Simulation summary

With DLPNO-CCSD(T)/CBS//B3LYP-D4 plus ωB97M-V/SMD solvation, we obtain for the aqueous oxidation of the Si-Si bond of SiH3-SiH3 (a cluster model of silicon) by H2O2 with HCl (3 further explicit waters, etchant at 1 mol/L, its parts already together, multistep oxidation) (remark: this method missed its lab check; the vibrations don't confirm a saddle) a Gibbs free energy barrier at 25 °C (largest rise from the reactants or any preceding minimum) of 143.4 kJ mol⁻¹ and a decadic logarithm of the Eyring–Polanyi rate per bond in s⁻¹ at 25 °C with the pre-formed etchant complex at 1 mol dm⁻³ of -12.3.
With ωB97M-V/SMD//B3LYP-D4, we obtain for HF-assisted hydrolysis of the Si–O bond in the SiO₂ cluster model Si(OH)₂F-OSi(OH)₃ in aqueous solution (3 further explicit waters, etchant at 1 mol/L, an alternative to the lowest path found, associative path) (remark: this method missed its lab check) a Gibbs free energy barrier at 25 °C (largest rise from the reactants or any preceding minimum) of 62.1 kJ mol⁻¹.
With LC-ωPBE-D3(BJ)/SMD//B3LYP-D4, we obtain for the aqueous cleavage of the Si-Si bond of Si(OSiH3)2(SiH3)-SiH3 (a cluster model of silicon under its native oxide) by F⁻ (3 further explicit waters, etchant at 1 mol/L, associative path) (remark: this method missed its lab check; B3LYP-D4 and ωB97M-V disagree, so the saddle may be misplaced) a Gibbs free energy barrier at 25 °C (largest rise from the reactants or any preceding minimum) of 83.3 kJ mol⁻¹ and a decadic logarithm of the Eyring–Polanyi rate per bond in s⁻¹ at 25 °C with etchant at 1 mol dm⁻³ of -1.8.
Calculations on cleavage of Si-C in Si(OH)F₂-CH₂SiH₃ by 2 HF (aq), cluster model of SiC or SiCO (3 further explicit waters, etchant at 1 mol/L, its parts already together, an alternative to the lowest path found, associative path) with PBE0-D3(BJ)/SMD//B3LYP-D4 (remark: this method missed its lab check) yield a Gibbs free energy barrier at 25 °C (largest rise from the reactants or any preceding minimum) of 144.7 kJ mol⁻¹.
Calculations on the aqueous cleavage of the Si-H bond of Si(CH3)3-H (a cluster model of hydrogen-rich SiC or SiCO) by F⁻ (3 further explicit waters, etchant at 1 mol/L, an alternative to the lowest path found, associative path) with r2SCAN-D4/SMD//B3LYP-D4 (remark: this method missed its lab check) yield a Gibbs free energy barrier at 25 °C (largest rise from the reactants or any preceding minimum) of 101.8 kJ mol⁻¹.
With LC-ωPBE-D3(BJ)/SMD//B3LYP-D4, we obtain for the aqueous cleavage of the Si-O bond of Si(C2H5)(CH3)2-OSiH3 (a cluster model of a silylated oxide or low-k film) by HF (3 further explicit waters, etchant at 1 mol/L, direct path with no adduct) (remark: this method missed its lab check) a Gibbs free energy barrier at 25 °C (largest rise from the reactants or any preceding minimum) of 109.3 kJ mol⁻¹ and a decadic logarithm of the Eyring–Polanyi rate per bond in s⁻¹ at 25 °C with etchant at 1 mol dm⁻³ of -6.4.
With ωB97M-V/C-PCM//B3LYP-D4, we obtain for aqueous-phase rupture of the W–N linkage in WO₂(OH)-NHWO₂OH, a molecular model of surface-oxidised tungsten nitride, by HF together with H₃O⁺ (3 further explicit waters, etchant at 1 mol/L, its parts already together, a path on which the metal first binds the new group) (remark: this method missed its lab check; the metal has fewer neighbors than in many solids, so may react far more easily than its film; the metal may hold too few waters; ωB97M-V's barriers on metals are below measured ones; forms with a further bridge, which can be much lower, were left out) a Gibbs free energy barrier at 25 °C (largest rise from the reactants or any preceding minimum) of 23.3 kJ mol⁻¹ and a decadic logarithm of the Eyring–Polanyi rate per bond in s⁻¹ at 25 °C with the pre-formed etchant complex at 1 mol dm⁻³ of 8.7.
Calculations on the aqueous cleavage of the Si-O bond of Si(OH)3-OB(OH)3⁻ (a cluster model of borosilicate glass) by F⁻ with NH4⁺ (3 further explicit waters, etchant at 1 mol/L, its parts already together, associative path) with r2SCAN-D4/SMD//B3LYP-D4 (remark: this method missed its lab check) yield a Gibbs free energy barrier at 25 °C (largest rise from the reactants or any preceding minimum) of 46.6 kJ mol⁻¹ and a decadic logarithm of the Eyring–Polanyi rate per bond in s⁻¹ at 25 °C with the pre-formed etchant complex at 1 mol dm⁻³ of 4.6.
Calculations on OH⁻-induced splitting of GaCl₂(H₂O)-NHGa(OH)₂(H₂O) (GaN model cluster) at its Ga–N bond under aqueous conditions (3 further explicit waters, etchant at 1 mol/L, hydrolysis) with r2SCAN-D4/SMD//B3LYP-D4 (remark: this method missed its lab check; the metal has fewer neighbors than in many solids, so may react far more easily than its film; the metal may hold too few waters; ωB97M-V's barriers on metals are below measured ones; forms with a further bridge, which can be much lower, were left out) yield a Gibbs free energy barrier at 25 °C (largest rise from the reactants or any preceding minimum) of 58.0 kJ mol⁻¹ and a decadic logarithm of the Eyring–Polanyi rate per bond in s⁻¹ at 25 °C with etchant at 1 mol dm⁻³ of 2.6.
Calculations on the aqueous oxidation of the Si-Si bond of SiHF2-SiH3 (a cluster model of silicon) by H2O2 with HF (3 further explicit waters, etchant at 1 mol/L, its parts already together, multistep oxidation) with PBE0-D3(BJ)/SMD//B3LYP-D4 (remark: this method missed its lab check) yield a Gibbs free energy barrier at 25 °C (largest rise from the reactants or any preceding minimum) of 48.3 kJ mol⁻¹ and a decadic logarithm of the Eyring–Polanyi rate per bond in s⁻¹ at 25 °C with the pre-formed etchant complex at 1 mol dm⁻³ of 4.3.
With LC-ωPBE-D3(BJ)/SMD//B3LYP-D4, we obtain for the breaking of the silicon–silicon bond in Si(OH)₃-Si(SiH₃)(GeH₃)₂ (a molecular model of SiGe) by the F⁻ ion in water (3 further explicit waters, etchant at 1 mol/L, associative path) (remark: this method missed its lab check) a Gibbs free energy barrier at 25 °C (largest rise from the reactants or any preceding minimum) of 49.9 kJ mol⁻¹ and a decadic logarithm of the Eyring–Polanyi rate per bond in s⁻¹ at 25 °C with etchant at 1 mol dm⁻³ of 4.0.
Calculations on the aqueous cleavage of the Si-O bond of Si(CH3)2-O in the ring Si(CH3)2O(SiH2O)3 (a cluster model of a low-k organosilicate) by water (3 further explicit waters, in pure water, direct path with no adduct) with ωB97M-V/C-PCM//B3LYP-D4 (remark: this method missed its lab check) yield a Gibbs free energy barrier at 25 °C (largest rise from the reactants or any preceding minimum) of 143.2 kJ mol⁻¹ and a log10 of the Eyring rate constant per bond (s⁻¹) in pure water at 25 °C of -12.3.
Calculations on H₂PO₄⁻ attack on cluster-modeled low-k organosilicate (Si(OSiH₃)(CH₃)₂-OSiH₃) in water with Si-O bond rupture (3 further explicit waters, etchant at 1 mol/L, associative path) with ωB97M-V/C-PCM//B3LYP-D4 (remark: this method missed its lab check) yield a Gibbs free energy barrier at 25 °C (largest rise from the reactants or any preceding minimum) of 77.9 kJ mol⁻¹ and a decadic logarithm of the Eyring–Polanyi rate per bond in s⁻¹ at 25 °C with etchant at 1 mol dm⁻³ of -0.9.
Calculations on the aqueous cleavage of the Si-H bond of Si-H at a corner of a ten-atom cage cut from silicon and capped with H, as on a (111) face (a cluster model of silicon) by F⁻ with NH4⁺ (3 further explicit waters, etchant at 1 mol/L, its parts already together, associative path) with ωB97M-V/C-PCM//B3LYP-D4 (remark: this method missed its lab check) yield a Gibbs free energy barrier at 25 °C (largest rise from the reactants or any preceding minimum) of 137.6 kJ mol⁻¹ and a decadic logarithm of the Eyring–Polanyi rate per bond in s⁻¹ at 25 °C with the pre-formed etchant complex at 1 mol dm⁻³ of -11.3.
Calculations on H₃PO₄-assisted hydrolysis of the Si–O bond in Si(CH₃)₂(OH)-OH (a low-k organosilicate cluster model) in aqueous solution (3 further explicit waters, etchant at 1 mol/L, direct path with no adduct) with r2SCAN-D4/SMD//B3LYP-D4 (remark: this method missed its lab check) yield a Gibbs free energy barrier at 25 °C (largest rise from the reactants or any preceding minimum) of 83.6 kJ mol⁻¹ and a decadic logarithm of the Eyring–Polanyi rate per bond in s⁻¹ at 25 °C with etchant at 1 mol dm⁻³ of -1.9.
With r2SCAN-D4/SMD//B3LYP-D4, we obtain for hydrated HF and H₃O⁺ cleaving the Ge-Ge bond of GeH(GeH₃)₂-GeH₃, a cluster model of Ge (3 further explicit waters, etchant at 1 mol/L, its parts already together, dissociative path) (remark: this method missed its lab check; ωB97M-V's barriers for Ge and SiGe are far above those from measured etch rates) a Gibbs free energy barrier at 25 °C (largest rise from the reactants or any preceding minimum) of 165.1 kJ mol⁻¹ and a decadic logarithm of the Eyring–Polanyi rate per bond in s⁻¹ at 25 °C with the pre-formed etchant complex at 1 mol dm⁻³ of -16.1.
With PBE0-D3(BJ)/SMD//B3LYP-D4, we obtain for the aqueous cleavage of the Si-O bond of Si(OH)3-OHf(OH)3 (a cluster model of a silicate of Hf) by water (helped by H3PO4) (3 further explicit waters, etchant at 1 mol/L, an alternative to the lowest path found, associative path) (remark: this method missed its lab check; the metal has fewer neighbors than in many solids, so may react far more easily than its film; the metal may hold too few waters; forms with a further bridge, which can be much lower, were left out) a Gibbs free energy barrier at 25 °C (largest rise from the reactants or any preceding minimum) of 86.2 kJ mol⁻¹.
Calculations on silicon nitride Si-N scission by HF₂⁻ with NH₄⁺ (aqueous, cluster model Si(OH)F₂-NHSiH₃) (3 further explicit waters, etchant at 1 mol/L, its parts already together, an alternative to the lowest path found, associative path) with ωB97M-V/SMD//B3LYP-D4 (remark: this method missed its lab check; ωB97M-V's Si-N barriers are far below those from measured etch rates) yield a Gibbs free energy barrier at 25 °C (largest rise from the reactants or any preceding minimum) of 26.8 kJ mol⁻¹.
Calculations on aqueous-phase B–O bond breaking in the B(OH)F-OSi(OH)₃ borosilicate-glass cluster model by HF and H₃PO₄ (3 further explicit waters, etchant at 1 mol/L, its parts already together, a second alternative to the lowest path found, associative path) with r2SCAN-D4/SMD//B3LYP-D4 (remark: this method missed its lab check) yield a Gibbs free energy barrier at 25 °C (largest rise from the reactants or any preceding minimum) of 53.7 kJ mol⁻¹.
Calculations on the aqueous cleavage of the Si-N bond of Si(NH2)2-NH in the ring Si(NH2)2NH(SiH2NH)3 (a cluster model of silicon nitride) by HF with H3O⁺ (3 further explicit waters, etchant at 1 mol/L, its parts already together, an alternative to the lowest path found, associative path) with ωB97M-V/C-PCM//B3LYP-D4 (remark: this method missed its lab check; the vibrations don't confirm a saddle; ωB97M-V's Si-N barriers are far below those from measured etch rates) yield a Gibbs free energy barrier at 25 °C (largest rise from the reactants or any preceding minimum) of 55.5 kJ mol⁻¹.
Calculations on aqueous-phase Si–Si bond scission by water (aided by NH₃) in the SiF₃-SiH₃ cluster model of Si (3 further explicit waters, etchant at 1 mol/L, associative path) with r2SCAN-D4/SMD//B3LYP-D4 (remark: this method missed its lab check) yield a Gibbs free energy barrier at 25 °C (largest rise from the reactants or any preceding minimum) of 71.9 kJ mol⁻¹ and a decadic logarithm of the Eyring–Polanyi rate per bond in s⁻¹ at 25 °C with etchant at 1 mol dm⁻³ of 0.2.
Calculations on the aqueous etch step in which H₃PO₄ breaks the Si-O bond of the Sn-silicate cluster SiF₃-OSn(OH)₃ (3 further explicit waters, etchant at 1 mol/L, an alternative to the lowest path found, associative path) with r2SCAN-D4/SMD//B3LYP-D4 (remark: this method missed its lab check; the metal has fewer neighbors than in many solids, so may react far more easily than its film; the metal may hold too few waters; forms with a further bridge, which can be much lower, were left out) yield a Gibbs free energy barrier at 25 °C (largest rise from the reactants or any preceding minimum) of 50.0 kJ mol⁻¹.
Calculations on the wet-etch step in which HF in water breaks the Si-H bond of SiH₂(OH)-H (3 further explicit waters, etchant at 1 mol/L, associative path) with LC-ωPBE-D3(BJ)/SMD//B3LYP-D4 (remark: this method missed its lab check) yield a Gibbs free energy barrier at 25 °C (largest rise from the reactants or any preceding minimum) of 65.3 kJ mol⁻¹ and a decadic logarithm of the Eyring–Polanyi rate per bond in s⁻¹ at 25 °C with etchant at 1 mol dm⁻³ of 1.4.
With r2SCAN-D4/SMD//B3LYP-D4, we obtain for hydrolysis of the Si–N bond in the silicon nitride cluster model SiF₃-N(SiH₃)₂ by water in aqueous solution (6 further explicit waters, in pure water, an alternative to the lowest path found, associative path) (remark: this method missed its lab check; ωB97M-V's Si-N barriers are far below those from measured etch rates) a Gibbs free energy barrier at 25 °C (largest rise from the reactants or any preceding minimum) of 38.8 kJ mol⁻¹.